Task: estimate the HSE06-D3(BJ)//r2SCAN+rVV10 result for the etch step (*NH)Si(CH3)3 + HF(g) + H2O(g) → *NH2 + H2O(g) + SiF(CH3)3(g) (HF breaking the last Si-N back bond, with H2O as the proton's relay) on α-cristobalite SiO2 cut along the (101) plane and hydroxylated to 4.9 Q³ Si–OH groups per nm² (1.63 nm² slab model) (remark: not checked against measurements; a better way to the gas may need less).
Answer: desorption energy of both gaseous products 1.21 eV